With DD-PBE0 on HSE06 geometries, we obtain for a cobalt atom occupying a silicon lattice site in 3C-CSi (3C polytype, charge -2, spin 3/2, about Td symmetry, nucleus: C with 4 Si at 1.87 to 1.90 Å, 3.61 Å from the atom with the most spin, mean of 12 alike) an isotropic ¹³C hyperfine coupling a of -0.11 MHz, an axial ¹³C hyperfine coupling b (A∥ = a + 2b) of 0.32 MHz and a net spin on the atom (in its Voronoi cell) of 0.003 electrons.
With r²SCAN on HSE06 geometries, we obtain for a defect pair of substitutional magnesium and an interstitial hydrogen atom in cubic diamond (C) (charge +1, spin 1, about C3v symmetry, nucleus: C with 4 C at 1.47 to 1.56 Å, 1.47 Å from the atom with the most spin, mean of 6 alike) (remark: in a test radical the isotropic part was over 25% off the all-electron value) an isotropic ¹³C hyperfine coupling a of -6.33 MHz and an axial ¹³C hyperfine coupling b (A∥ = a + 2b) of 1.38 MHz.